First-principles data

* amorphous Si3N4, surface groups: 4.3 NH2/nm² + 4.3 NH/nm², reaction Mo(C6H6)2 → Mo(C6H6)* + C6H6 at a full inhibitor layer of acetylacetone (enol) (bound by Hacac + NH2* → C5H7O2* + NH3; 3.4 per nm²), less one molecule per cell,, cell footprint 1.16 nm²: r2SCAN+rVV10 (remark: an unconfirmed saddle; one patch of a glass that a learned potential made; the slab has a lower form) reacting Mo-N distance at the transition state 3.88 Å, reacting Mo-C distance at the transition state (shortest of 6) 2.25 Å, reacting Mo-C distance at the transition state (longest of 6) 2.72 Å
* bare W(110), reaction Mo(NtBu)2(NMe2)2 → Mo(NtBu)2(NMe2)* + NMe2* (Mo(NtBu)2(NMe2)2 = bis(tert-butylimido)bis(dimethylamido)molybdenum) at a full inhibitor layer of butanethiol (bound by BuSH → C4H9* + S* + ½ H2; 2.7 per nm²), 1.48 nm² cell: r2SCAN+rVV10 (remark: an unconfirmed saddle; the inhibitors move aside, over an unknown barrier) reacting Mo-N distance at the transition state 3.07 Å, reacting N-W distance at the transition state 2.08 Å
* amorphous SiO2 with 4.1 OH/nm², reaction [C6H4N3]* + MoO2Cl2 → Cl* + [C6H4N3]MoO2Cl at a full inhibitor layer of benzotriazole (bound by benzotriazole + OH* → C6H4N3* + H2O; 2.1 per nm²), cell footprint 1.45 nm²: r2SCAN+rVV10 (remark: an unconfirmed saddle; one patch of a glass that a learned potential made; the slab has a lower form) reacting Mo-N distance at the transition state 3.11 Å, reacting Cl-Si distance at the transition state 2.13 Å, reacting Mo-Cl distance at the transition state 2.74 Å, reacting N-Si distance at the transition state 2.60 Å
* amorphous Al2O3 with 7.2 OH/nm², reaction [C4H12NSi]* + Mo(CO)6 → [C4H12NSi]Mo(CO)5* + CO at a full inhibitor layer of bis(dimethylamino)dimethylsilane (bound by SiMe2(NMe2)2 + H* → SiC4H12N* + C2H7N; 1.8 per nm²), cell footprint 1.11 nm²: r2SCAN+rVV10 (remark: an unconfirmed saddle; one patch of a glass that a learned potential made; the slab has a lower form) reacting Mo-N distance at the transition state 3.02 Å, reacting Mo-C distance at the transition state 2.82 Å
* bare Mo(110) surface, reaction Mo(NtBu)2(NMe2)2 → Mo(NtBu)(NMe2)2* + NtBu* (Mo(NtBu)2(NMe2)2 = bis(tert-butylimido)bis(dimethylamido)molybdenum) at a full inhibitor layer of acetic acid (bound by AcOH → C2H3O* + O* + ½ H2; 3.9 per nm²), cell footprint 1.54 nm²: r2SCAN+rVV10 (remark: an unconfirmed saddle; the inhibitors move aside, over an unknown barrier) reacting Mo-N distance at the transition state (shorter of two) 2.43 Å, reacting Mo-N distance at the transition state (longer of two) 2.73 Å
* bare a-HfO2, reaction [C6H7N]* + MoCl5 → [C6H7N]·MoCl5 at a full inhibitor layer of aniline (bound by aniline → C6H6N* + H*; 1.7 per nm²), cell footprint 1.19 nm²: r2SCAN+rVV10 (remark: one patch of a glass that a learned potential made) reacting Mo-N distance at the transition state 2.57 Å, reacting N-Hf distance at the transition state 2.69 Å
* clean TiN(100), reaction Mo(NtBu)2(NMe2)2 → Mo(NtBu)2(NMe2)* + NMe2* (Mo(NtBu)2(NMe2)2 = bis(tert-butylimido)bis(dimethylamido)molybdenum) at a full inhibitor layer of bis(dimethylamino)dimethylsilane (bound by SiMe2(NMe2)2 → SiC4H12N* + C2H6N*; 1.1 per nm²), less one molecule per cell,, cell footprint 1.78 nm²: r2SCAN+rVV10 (remark: an unconfirmed saddle) reacting Mo-N distance at the transition state 2.56 Å, reacting N-Ti distance at the transition state 2.28 Å